r²SCAN gives a (001)-oriented KY2CuS4 surface in Cmcm, #63 (outermost layer S, subsurface Y and, on the other side, outermost layer KCuS, subsurface S) a mean E_surf of 0.55 J/m², an energy of occupied surface states above the valence band maximum of 0.15 eV and a mean tensile surface stress averaged over in-plane directions of 0.0 N/m.
r²SCAN gives the (110) surface of TiRu3O8 in Immm (ending in O over RuO2 and, on the other side, ending in Ti over O) a mean E_surf of 2.03 J/m² and a mean tensile surface stress averaged over in-plane directions of -0.5 N/m.
r²SCAN predicts that the (10-11) surface of Ba7Al10 in R-3m (ending in Al over Al, Ba and 2 Al and, on the other side, ending in Ba over Al) has a mean E_surf of 0.68 J/m² and a mean tensile surface stress averaged over in-plane directions of 0.6 N/m.
r²SCAN predicts that a (010)-oriented BaZnSn2 surface in Cmcm, #63 (outermost layer Zn, subsurface 2 Sn and, on the other side, outermost layer Ba, subsurface Sn) has a mean E_surf of 0.71 J/m² and a mean tensile surface stress averaged over in-plane directions of 0.0 N/m.
r²SCAN gives the (110) surface of Cu2In2SeS3 in C2 (ending in Cu over S and, on the other side, ending in Se over In) a mean E_surf of 0.48 J/m² and a mean tensile surface stress averaged over in-plane directions of 0.1 N/m.
r²SCAN gives a (0001)-oriented Zr5Sn3P surface in P63/mcm, #193 (outermost layer ZrP (out of Zr2P), subsurface Zr3Sn3 and, on the other side, outermost layer Zr (out of Zr2P), subsurface Zr3Sn3) a mean E_surf of 1.65 J/m² and a mean tensile surface stress averaged over in-plane directions of 1.2 N/m.
r²SCAN gives a (101)-oriented B11 ZrAg surface (outermost layer half a layer of Zr, subsurface Zr and, on the other side, outermost layer half a layer of Zr, subsurface Ag) a mean E_surf of 1.78 J/m² and a mean tensile surface stress averaged over in-plane directions of 1.8 N/m.
r²SCAN gives the (10-11) surface of Cu2Cr3TaS8 in R-3m (ending in Cr over Cu and, on the other side, ending in Cu over 4 S) a mean E_surf of 0.90 J/m² and a mean tensile surface stress averaged over in-plane directions of -0.7 N/m.
r²SCAN predicts that a (110)-oriented L12 UIn3 surface (outermost layer 2 In, subsurface UIn and, on the other side, outermost layer UIn, subsurface 2 In) has a mean E_surf of 1.12 J/m² and a mean tensile surface stress averaged over in-plane directions of 0.5 N/m.
r²SCAN predicts that a (001)-oriented Ti5Te surface in Cmmm, #65 (outermost layer 3 Ti, subsurface Ti2Te and, on the other side, outermost layer Ti2Te, subsurface 3 Ti) has a mean E_surf of 1.48 J/m² and a mean tensile surface stress averaged over in-plane directions of 1.6 N/m.
r²SCAN+U predicts that the (100) surface of YMn2O5 in Pbam (ending in O over O and Y and, on the other side, ending in 2 O over Y) has a mean E_surf of 1.22 J/m² and a mean tensile surface stress averaged over in-plane directions of -1.3 N/m.
r²SCAN+rVV10 gives the (100) surface of CuAu-ordered InAlAs2 in P-4m2 (ending in InAs over AlAs and, on the other side, ending in AlAs over InAs) a mean E_surf of 0.82 J/m², an unoccupied surface-state position below the conduction band edge of 0.18 eV and a mean tensile surface stress averaged over in-plane directions of 0.6 N/m.